We ran r²SCAN on titanium dioxide (space group I41/amd) (anatase-type lattice, tensile strain along [100] under uniaxial stress, other stresses relaxed) (remark: past the first instability in r2SCAN) and found that its ε_trans (⊥ load, ⊥ [010]) at ε_axial = +20% is -3.2 %, its ε_trans (⊥ load, ⊥ [010]) at ε_axial = +22.5% is -3.2 %, its ε_trans (⊥ load, ⊥ [010]) at ε_axial = +25% is -3.1 % and its ε_trans (⊥ load, ⊥ [010]) at ε_axial = +27.5% is -3.0 %.
When silicon carbide (space group F-43m) (under uniaxial compression along [100], all other stress components relaxed) is calculated with r²SCAN, the transverse strain along [010] at 24% compressive strain is 8.4 %, the transverse strain along [010] at 26% compressive strain is 9.4 %, the transverse strain along [010] at 28% compressive strain is 10.3 % and the transverse strain along [010] at 30% compressive strain is 11.2 %.
We ran r²SCAN on Mo5Si3 (space group I4/mcm) (W5Si3-type structure, in tension along [001], other stresses relaxed) and found that its ε_trans (⊥ load, ⊥ [100]) at ε_axial = +1% is -0.2 %, its ε_trans (⊥ load, ⊥ [100]) at ε_axial = +2.5% is -0.6 %, its ε_trans (⊥ load, ⊥ [100]) at ε_axial = +5% is -1.1 % and its ε_trans (⊥ load, ⊥ [100]) at ε_axial = +7.5% is -1.6 %.
When tungsten carbide (space group P-6m2) (WC structure, under uniaxial tensile stress along [2-1-13]) is calculated with r²SCAN (remark: past the first instability in r2SCAN), the ε_trans (⊥ load, ⊥ [01-10]) at ε_axial = +15% is -2.6 %, the ε_trans (⊥ load, ⊥ [01-10]) at ε_axial = +17.5% is -3.2 % and the ε_trans (⊥ load, ⊥ [01-10]) at ε_axial = +20% is -4.0 %.